Calculated properties

According to LAK ΔSCF on r2SCAN geometries, an O atom (neighbours In at 2.04 Å (which has 5 O), In at 2.07 Å (5 O), In at 2.15 Å (6 O); 2.74 Å from the defect) at an O vacancy holding one H (charge -1; as H on metal; the missing O was bonded to 3 In and 1 Zn; nearest metals In at 2.1 Å, In at 2.1 Å, Zn at 2.2 Å, In at 2.6 Å and Zn at 3.7 Å) in amorphous In-Ga-Zn-O (In:Ga:Zn = 10:1:1) (remark: not checked against measurements; a learned potential made the glass; it may ionize in a larger cell; metals trap two of the electrons, and in HSE06 such forms are almost never as stable as charge +1; without the cell's charged background, about 0.2 eV higher per unit of positive charge) has an O 1s chemical shift in binding energy, referenced to the average of all O sites in the defect-free film of -0.27 eV. According to r2SCAN ΔSCF on r2SCAN+rVV10 geometries, an O atom (in C4H11O2Si; bonded to C and Si) of the adsorbed product of the step O-Si(nPr)(OMe)2* + H2O → O-Si(nPr)(OH)(OMe)* + MeOH (earlier: Si(nPr)(OMe)3 binds at O-H and loses OMe as MeOH) on amorphous SiO2 with 4.1 OH groups/nm² (coverage 0.69 per nm²) (remark: not checked against measurements; one small patch, and a learned potential made the glass; the surface is metastable, as it has a lower form; the product may have lower forms) has a core-level O 1s binding-energy shift (relative to O bonded to C and Si in gaseous Si(nPr)(OMe)3) of 0.01 eV. According to HSE06 ΔSCF, an O atom (bonded to 2 Si at 1.65 to 1.67 Å with an angle of 143°; 2.4 Å from the defect's centre; 0.4 Å into the Si from the interface) at interstitial H (charge 0; spin moment 1 μB; at the interface) in a stack of Si4O5N2/Si(001) interface (remark: atoms' shifts narrowly missed their lab check; one small model of the interface; the mean of any spin-split line; atoms move off their sites; includes this model's interface dipole) has a ΔEB(O 1s) referenced to the average line position inside the a-Si4O5N2 layer without the defect of -0.45 eV. According to PBEsol ΔSCF on r2SCAN geometries, F on O's site next to Zr on Sc's site in cubic Sc2O3 [Ia-3] (charge -2, on the Sc site with 6 O at 2.08 to 2.16 Å, atom: O with 3 Sc at 2.05 to 2.21 Å and 1 Zr at 2.06 Å, 2.1 Å from the defect) (remark: such values missed their lab check) has an O 1s core-level shift relative to the perfect crystal of -0.23 eV. At the r2SCAN ΔSCF level, Si on La's site next to interstitial H in hexagonal La2O3 [P-3m1] (charge +2, atom: O with 1 H at 0.98 Å and 5 La at 2.61 to 2.82 Å, 1.0 Å from the defect) (remark: such values missed their lab check) shows a ΔEB(O 1s) relative to the same site in the perfect lattice of 2.70 eV, an O 1s binding energy minus its site-averaged value in the defect-free lattice of 2.44 eV, an initial-state O 1s binding-energy shift with respect to the corresponding site in the pristine crystal of 1.61 eV and a final-state contribution to the O 1s core-level shift relative to the same site in the perfect crystal of 1.09 eV. At the HSE06 ΔSCF on r2SCAN geometries level, a hydroxyl's O at interstitial H (charge -1; with two electrons trapped on metals) in amorphous In-Ga-Zn-O (In:Ga:Zn = 1:1:4) (remark: a learned potential made the glass; without the cell's charged background, about 0.2 eV higher per unit of positive charge; most sites may ionize in a larger cell; some sites aren't minima in HSE06; some sites include a lasting rearrangement of the glass; most sites are probably less stable than at charge +1) shows an O 1s ⟨ΔEb⟩ over 26 sites (zero at the mean O binding energy of the film without defects) of 1.05 eV, an O 1s BE shift vs. the defect-free film's O mean (lowest of 26 sites) of 0.18 eV, a maximum ΔEB(O 1s) over 26 sites, referenced to the mean for O in the defect-free film of 2.37 eV, an O 1s core-level binding energy shift relative to the O average in the defect-free film, averaged over the 5 sites bonded to 1 Ga and 2 Zn of 1.35 eV, an O 1s core-level binding energy shift relative to the O average in the defect-free film, averaged over the 3 sites bonded to 1 In and 1 Zn of 0.65 eV and an O 1s core-level binding energy shift relative to the O average in the defect-free film, averaged over the 4 sites bonded to 1 In and 2 Zn of 0.68 eV. According to r2SCAN ΔSCF on HSE06 geometries, an O atom (bonded to 2 Ge at 1.72 to 1.79 Å with an angle of 136°; 4.2 Å from the defect's centre; 1.5 Å into the amorphous GeO2 from the interface) at interstitial H (charge -1; 3.9 Å into the amorphous GeO2 from the interface) in a stack of GeO2/Ge(001) interface (remark: atoms' shifts narrowly missed their lab check; one small model of the interface; a bond of the stack has broken) has a ΔEB(O 1s) referenced to the average line position inside the a-GeO2 layer without the defect of -1.05 eV. According to r2SCAN ΔSCF, an O atom (of a hydroxyl; neighbours In at 2.06 Å (which has 6 O), In at 2.42 Å (5 O); H at 0.983 Å; 0.98 Å from the defect) at interstitial H (charge +1; as a hydroxyl; nearest metals Ga at 2.4 Å, In at 2.6 Å, Zn at 2.9 Å, In at 3.1 Å and In at 3.2 Å) in amorphous In-Ga-Zn-O (In:Ga:Zn = 5:1:6) (remark: a learned potential made the glass; without the cell's charged background, about 0.2 eV higher per unit of positive charge) has an O 1s chemical shift in binding energy, referenced to the average of all O sites in the defect-free film of 0.91 eV. At the LAK ΔSCF on r2SCAN geometries level, an O atom (of a hydroxyl; neighbours Ga at 1.90 Å (which has 5 O), Ga at 2.04 Å (6 O); H at 1.000 Å; 1.0 Å from the defect) at interstitial H (charge -1; as a hydroxyl; nearest metals Ga at 2.4 Å, Ga at 2.4 Å, Ga at 2.6 Å, Ga at 2.6 Å and Ga at 2.6 Å) in amorphous Ga2O3 (remark: a learned potential made the glass; metals trap two of the electrons; includes a lasting rearrangement of the glass; without the cell's charged background, about 0.2 eV higher per unit of positive charge) shows an O 1s chemical shift in binding energy, referenced to the average of all O sites in the defect-free film of 0.35 eV. According to LAK ΔSCF on r2SCAN geometries, an O atom (neighbours Ga at 1.77 Å (which has 3 O), Ga at 1.83 Å (4 O), Zn at 2.08 Å (5 O); 3.12 Å from the defect) at an O vacancy (charge +2; the missing O was bonded to 1 In, 1 Ga and 1 Zn; nearest metals In at 2.1 Å, Ga at 2.4 Å, Zn at 2.7 Å, Ga at 3.6 Å and Ga at 3.7 Å) in InGaZnO4 (amorphous, quench rate = 3 K/ps) (remark: not checked against measurements; a learned potential made the glass; includes a lasting rearrangement of the glass; without the cell's charged background, about 0.2 eV higher per unit of positive charge) has an O 1s chemical shift in binding energy, referenced to the average of all O sites in the defect-free film of 1.24 eV. According to HSE06 ΔSCF on r2SCAN geometries, an O atom (neighbours Ga at 1.91 Å (which has 4 O), Ga at 1.98 Å (4 O), In at 2.19 Å (5 O), In at 2.26 Å (6 O); 2.0 Å from the defect) at an O vacancy (charge +2; the missing O was bonded to 1 In and 2 Ga; nearest metals Ga at 1.8 Å, In at 2.4 Å, Ga at 2.7 Å, Ga at 3.2 Å and In at 3.6 Å) in amorphous In-Ga-Zn oxide (In:Ga:Zn = 1:1:2) (remark: not checked against measurements; a learned potential made the glass; without the cell's charged background, about 0.2 eV higher per unit of positive charge) has an O 1s chemical shift in binding energy, referenced to the average of all O sites in the defect-free film of 1.04 eV. According to PBEsol ΔSCF on HSE06 geometries, an O atom (bonded to 2 Si at 1.61 to 1.65 Å with an angle of 142°; 2.7 Å from the defect's centre; 1.0 Å into the amorphous SiO2 from the interface) at an O vacancy with added N (charge 0; spin moment 1 μB; 1.8 Å into the amorphous SiO2 from the interface) in a stack of amorphous SiO2 on an amorphous InGaZnO4 substrate (structural model 2) (remark: atoms' shifts narrowly missed their lab check; one small model of the interface; the mean of any spin-split line) has a ΔBE (O 1s, same atom, with defect minus without) of -0.02 eV.